First-principles data

Task: estimate the r²SCAN+rVV10 result for ordered Ba0.2Sr0.8O (I4/m).
Answer: cell volume per atom 17.8 A^3/atom

Task: estimate the HSE06 with spin-orbit coupling where it matters, at 300 K result for MgGaAlON2 (Cmc21).
Answer: electron density-of-states effective mass (HSE06) 0.27 m0

Q: What does DFT-r2SCAN give for the (11-21) Ta2Co3Ga surface (P6_3/mmc)?
A: The surface energy γ is 2.68 J/m².

Task: estimate the DFT-HSE06 result for K2TiO2(O2) (C2/c).
Answer: theoretical band-gap energy 4.98 eV

Task: estimate the DFT-r2SCAN result for NiW4S8 (P-3m1).
Answer: net magnetization 0.00 μ_B/atom

Task: estimate the the study of a defect (r²SCAN, against HSE06's band edges) result for H in an interstitial position in AgCuBeSiTe4 (P2).
Answer: ΔEf of the defect at midgap under optimal growth conditions for its formation 1.60 eV

Q: What does DFT-HSE06 give for Mg4Rh2CuAgSb4 (Pc)?
A: The theoretical band-gap energy is 0.00 eV.

Task: estimate the r²SCANh result for Mg16Sb8N23H (P1).
Answer: theoretical band-gap energy 2.21 eV

Q: What does DFT-r2SCAN give for Co5Pt4 (Cmcm)?
A: The formation energy is -0.07 eV/atom.

Task: estimate the r²SCAN+rVV10 result for MoSeCl (F-43m).
Answer: cell volume per atom 20.5 A^3/atom

Task: estimate the r²SCAN+U result for Mg8V15O29(BO3) (P1).
Answer: shear modulus of elasticity 66 GPa and elastic modulus (E) 175 GPa

Task: estimate the r²SCAN+rVV10 result for the (001) Ba4P2S surface (Pnma).
Answer: ionisation energy 1.73 eV

Q: What does DFT-r2SCAN give for the (103) SrCoGe3 surface (I4mm) (no spin)?
A: The surface energy γ is 1.07 J/m².

Task: estimate the r²SCAN+rVV10 result for moncheite (PtTe2).
Answer: K0 57 GPa

Task: estimate the r²SCAN+rVV10 result for TlVCl3 (P6_3/mmc).
Answer: net magnetization 0.00 μ_B/atom

Task: estimate the DFT-r2SCAN result for CsBaAu2Al (Cmcm).
Answer: ρ_calc 5.83 g cm⁻³, ΔE vs. competing phases 110 meV per atom, E_coh per atom 3.10 eV/atom and N(EF) 0.75 per eV per atom

Task: estimate the r²SCAN+U+rVV10 result for Bi2CuO4 (P-1).
Answer: K0 77 GPa

Task: estimate the r²SCAN+U result for ZnMnAs2O7 (P2_1/c).
Answer: ρ_calc 4.71 g cm⁻³ and ΔE vs. competing phases 11 meV per atom

Q: What does RPA, on RPBE's structures give for the (001) Zr3S4 surface (Cmmm) (sites: 1)?
A: The hydrogen adsorption energy in the random phase approximation is -0.92 eV.

Q: What does DFT-r2SCAN give for Ta2O5 (Pnma)?
A: The formation energy is -3.08 eV/atom.
When Ta2O5 (phase not stated) is measured, the formation enthalpy is -486 kcal/mol (298 K).

Task: estimate the DFT-r2SCAN result for Ti8Ir4PtAu3Zn2 (Amm2).
Answer: shear modulus of elasticity 63 GPa and elastic modulus (E) 169 GPa

Q: What does DFT-r2SCAN give for CoRuAlSi (F-43m)?
A: The maximum local moment m_max is 0.56 μ_B, the saturation magnetization is 0.00 T, the magnitude of the spin polarisation P at the Fermi energy is 0.00 % and the energy of the lowest non-ferromagnetic order relative to the ferromagnetic state is -17 meV per magnetic atom.

Task: estimate the r²SCAN+U result for Sr2ScV2O9 (Pm).
Answer: ρ_calc 3.90 g cm⁻³

Task: estimate the r²SCAN+rVV10 result for FrLuO2 (R-3m).
Answer: K0 95 GPa

Task: estimate the DFT-r2SCAN result for ordered Zr0.2Ti0.8N (I4/m).
Answer: cell volume per atom 10.1 A^3/atom

Q: What does DFT-r2SCAN give for Pb2U3O11 (Cm)?
A: The net magnetization is 0.00 μ_B/atom.

Task: estimate the r²SCAN+rVV10 result for a neutral Te monovacancy in Ba3Ge2Si2Te (Cm).
Answer: vacancy-induced change in total magnetic moment 0.00 μ_B

Q: What does G₀W₀@r²SCAN give for Li4TiO4 (Cmcm)?
A: The theoretical minimum direct band gap (G0W0+SOC) is 7.87 eV and the smallest vertical gap minus band gap by single-shot GW including spin-orbit effects is 0.00 eV.

Q: What does DFT-r2SCAN give for Cu5Zn8 (I-43m)?
A: The net magnetization is 0.00 μ_B/atom.

Q: What does DFT-r2SCAN give for CoRuP2 (Pmn2_1)?
A: The shear modulus of elasticity is 107 GPa and the elastic modulus (E) is 274 GPa.

Task: estimate the r²SCAN+rVV10 result for the (010) ZnSbO3F surface (P-1).
Answer: semilocal EA 5.92 eV and ionization potential (semilocal DFT) 7.89 eV

Q: What does DFT-HSE06 give for ordered Mg0.5Zn0.5As (Pca2_1)?
A: The theoretical smallest valence-to-conduction band separation at the same k-point is 1.07 eV and the theoretical Eg (with SOC) is 1.04 eV.